Simulation summary

| formula | symmetry | case | method | remark | result |
|---|---|---|---|---|---|
| indium vacancy after addition of 3 H in the near-interface region of Al₂O₃ (amorphous) on In₂O₃(001) (bixbyite) | - | at a depth of 3.7 Å from interface 1 in bixbyite In₂O₃ | TASK | one site in one model; shallow levels aren't counted | stable charge across the gap of bixbyite In2O3 0.00 e |
| 4H-SiC | P63mc | N on C's site next to interstitial O, 4H polytype, charge 0, spin 1/2, on the quasi-cubic site of C, about Cs symmetry, nucleus: C with 4 Si at 1.85 to 1.88 Å, 1.85 Å from the atom with the most spin, mean of 2 alike | DFT-HSE06 | this charge is never the stable one | isotropic ¹³C hyperfine coupling a 30.0 MHz; axial ¹³C hyperfine coupling b (A∥ = a + 2b) 2.60 MHz; net spin on the atom (in its Voronoi cell) 0.040 electrons; net s spin on the atom (in its PAW sphere) 0.004 electrons; net p spin on the atom (in its PAW sphere) 0.009 electrons |
| gaseous RuF3(NH2) | - | name: amidotrifluororuthenium | binary-encounter-Bethe (BEB) theory on Hartree-Fock orbitals with an ωB97M-V threshold | not checked against measurements; its ionization threshold is unsure; Hartree-Fock's electronic state may differ from DFT's; a ground state's spin is unsure | electron-impact ionization rate coefficient (Maxwellian electrons, kT = 2 eV) 4.6e-17 m³/s; electron-impact ionization rate coefficient (Maxwellian electrons, kT = 3 eV) 5.6e-16 m³/s; electron-impact ionization rate coefficient (Maxwellian electrons, kT = 5 eV) 5.4e-15 m³/s; electron-impact ionization rate coefficient (Maxwellian electrons, kT = 10 eV) 4e-14 m³/s |
| ZrO₂ + 12.5 at.% Bi (cation basis), orthorhombic Pbca, antipolar, with 3.12% of O sites empty to balance the dopant charge | - | unstressed, disorder represented by a single Zr₂₈Bi₄O₆₂ quasirandom cell | r²SCAN+rVV10 | - | volume per cation site 34.71 Å³ |
| the bcc W(110) / L10 TiAl(101) junction | - | listed from the bottom up, matched at 12:6 surface cells, strained by up to 2.4%, close-packed rows parallel | DFT-r2SCAN | an idealized interface | net Bader charge per area of the lower W -7.1 e/nm²; net Bader charge per area of the upper TiAl 7.1 e/nm² |
| amorphous InGaZnO4 of low density (4.75 g/cm³) | - | O atom (bonded to 1 In, 2 Ga and 1 Zn; 3.12 Å from the defect) at an O vacancy holding one H (charge +1; as H on metal; the missing O was bonded to 1 In, 1 Ga and 2 Zn; nearest metals Zn at 1.7 Å, Zn at 1.9 Å, Ga at 2.2 Å, In at 2.5 Å and Zn at 3.1 Å) | HSE06 on r²SCAN geometries | such values missed their lab check; a learned potential made the glass | quadrupole coupling C_Q of ¹⁷O -3.59 MHz |
| ZnCl(a) → Zn(a) + Cl(a) dissociation step on the Rh(111) facet | - | - | harmonic transition-state theory on RPBE//rev-vdW-DF2 | - | log10 of the forward rate constant in s⁻¹ (200 °C) 5.7; log10 of the forward rate constant in s⁻¹ (300 °C) 6.8; log10 of the forward rate constant in s⁻¹ (400 °C) 7.6; log10 of the backward rate constant in s⁻¹ (300 °C, per site at unit coverages) 10.3 |
| gaseous NbOBr2⁺ | - | singlet, cation of: dibromooxoniobium | ωB97X-D3(BJ) | - | Hirshfeld charge on the Nb atom 1.11 e; Hirshfeld charge on the O atom -0.24 e; Hirshfeld charge on each Br atom 0.06 e |
| amorphous Al₂O₃ with 7.2 OH/nm² | - | reaction O-H* + Hf(NMe2)4 → O-Hf(NMe2)3* + HNMe2 (Hf(NMe2)4 = tetrakis(dimethylamido)hafnium) at a full inhibitor layer of bis(dimethylamino)dimethylsilane (bound by SiMe2(NMe2)2 + H* → SiC4H12N* + C2H7N; 1.8 per nm²), 1.11 nm² of surface per supercell | HSE06-D3(BJ)//r²SCAN+rVV10 | not checked against measurements; one patch of a glass that a learned potential made; the slab has a lower form; the top may be a constrained point on the way into the layer | transition-state energy (relative to the separated reactants) -0.25 eV; activation barrier (from the adsorbed state) 0.43 eV |
| gaseous NbCl4 | - | name: niobium tetrachloride | ωB97M-V//ωB97X-D3(BJ) | - | change in the cation's energy on relaxing from the neutral's geometry -0.29 eV; change in the anion's energy on relaxing from the neutral's geometry -0.45 eV |
| a (100) superlattice of anatase TiO2 and ZrO2 | - | 1 and 1 cation planes in turn, stress-free, space group P21/m, the ideal anatase cell's axes, single domain at 0 K and fixed strain | r²SCAN+rVV10 with PBEsol's Born charges and ε∞ | this method missed its lab check | permittivity between fields of ±1 MV/cm (normal to the layers) 21.9; polarization induced by 1 MV/cm (normal to the layers) 1.85 μC/cm²; energy density stored at 1 MV/cm (normal to the layers) 0.93 J/cm³ |
| β-Si3N4 | P63/m | vanadium (V, which isn't a vacancy) on Si's site, net spin 2 μB at charge -1 and 3 μB at charge -2 | DD-r²SCAN + one-dimensional multiphonon theory with HSE06 coupling | other routes probably dominate; such values missed their lab check badly, and real capture can be far faster | direct multiphonon capture cross-section at 300 K (electron capture at charge -1) 9.9e-22 cm² |
| TaAs | I41md | free-standing 1.12 nm thick (112) film, 10 atomic layers, unlike faces with the top one Ta-terminated | DFT-r2SCAN | this method missed its lab check on elements' work functions; magnetic here, unlike the bulk, perhaps spuriously | work function (mean of the top and bottom faces) 4.20 eV |
| TiN | Fm3̄m | Agᵢ | PBEsol on r²SCAN geometries | not checked against measurements | solution energy (against bulk Ag) 12.56 eV |
| HF-mediated Y–O bond scission in the Y₂O₃ model cluster Y(OH)F(H₂O)-OY(OH)₂(H₂O) in water | - | 1 M etchant, 3 more waters treated explicitly, bond from the metal to the incoming group forms first | ωB97M-V/C-PCM//B3LYP-D4 | this method missed its lab check; in ωB97M-V/SMD it lies below a neighboring minimum, so is no barrier from that side; includes the metal's uptake of water; the metal may hold too few waters; forms with a further bridge, which can be much lower, were left out | Gibbs energy of the second transition state relative to the separated reactants (2 H transfers, 25 °C) -122.0 kJ/mol |
| amorphous Ga-Zn oxide (Ga:Zn = 1:1) | - | O atom (of a hydroxyl; neighbours Ga at 1.90 Å (which has 3 O), Ga at 2.02 Å (5 O); H at 0.976 Å; 0.98 Å from the defect) at an O vacancy holding two H (charge +2; as one H on metal and a hydroxyl; the missing O was bonded to 2 Ga and 2 Zn; nearest metals Ga at 1.8 Å, Zn at 2.6 Å, Zn at 2.9 Å, Ga at 3.0 Å and Zn at 3.1 Å) | DFT-r2SCAN | not checked against measurements; a learned potential made the glass; without the cell's charged background, about 0.2 eV higher per unit of positive charge; with the core hole its sign may differ | initial-state O 1s binding-energy shift (relative to its element's mean in the defect-free film) 0.65 eV; initial-state O 1s binding-energy shift (relative to the same atom without the defect) 0.86 eV |
| TiCl4 adsorbed on bare RuAl(110) | - | coverage 1.00 per nm², intact | r²SCAN+rVV10 | partly dissociated, with a bond stretched by over 18%; at best metastable, as a reacted form is lower in r2SCAN+rVV10 | net Bader charge on the adsorbate -1.03 e; work function change on adsorption 0.18 eV |
| isolated neutral S–Au atom pair | - | pair energy minus the sum of the isolated-atom energies, lowest state found | scalar-relativistic CCSD(T) | not checked against measurements | interaction energy (0.45 Å apart) 2456.9 eV; interaction energy (0.5 Å apart) 1778.0 eV; interaction energy (0.6 Å apart) 994.8 eV; interaction energy (0.7 Å apart) 592.5 eV; interaction energy (0.8 Å apart) 359.1 eV; interaction energy (0.9 Å apart) 218.4 eV |
| isolated neutral O–Ca atom pair | - | pair energy minus the sum of the isolated-atom energies, lowest state found | scalar-relativistic PBE0 | not checked against measurements | interaction energy (0.35 Å apart) 1029.8 eV; interaction energy (0.4 Å apart) 751.0 eV; interaction energy (0.45 Å apart) 564.4 eV; interaction energy (0.5 Å apart) 426.4 eV; interaction energy (0.6 Å apart) 236.9 eV; interaction energy (0.7 Å apart) 130.1 eV |
| second transition state in the aqueous cleavage of the Si-H bond of SiH2F-H by water | - | 3 further explicit waters, in pure water, associative path; at this point: 2 H transfers | ωB97M-V/SMD//B3LYP-D4 | - | Si-H Wiberg bond order (bond to the leaving group) 0.89; intrinsic atomic orbital charge on the central Si 1.07 e; intrinsic atomic orbital charge on the leaving H -0.22 e |
| interstitial vanadium inside the layer in free-standing monolayer 2H-MoTe2 | - | - | dielectric-dependent range-separated hybrid r²SCAN | such values missed their lab check | transition level above valence band (+1/0) 0.92 eV; transition level below conduction band (+1/0) 0.98 eV; transition level relative to the vacuum level (+1/0) -4.48 eV |
| reaction CoO(g) → Co(g) + O(g) | - | - | ωB97M-V//ωB97X-D3(BJ) | not checked against measurements; unsure, as CCSD(T) disagrees | bond dissociation energy at 0 K 4.06 eV |
| diamond cubic Si | Fd-3m | interstitial H next to interstitial O, charge -1, Cs symmetry, atom: the defect's H, with 1 Si as neighbours | DFT-r2SCAN | - | single-atom (Einstein) wavenumber (stiffest axis, with all other atoms held) 1364 cm-1; single-atom (Einstein) wavenumber (middle axis, with all other atoms held) 814 cm-1; single-atom (Einstein) wavenumber (softest axis, with all other atoms held) 776 cm-1 |
| quartz (SiO₂) | P3₂21 | V_O-As_Si, energetically preferred configuration in each charge state | DD-r²SCAN | not checked against measurements | relaxation volume (charge 0) -1.5 Å³ |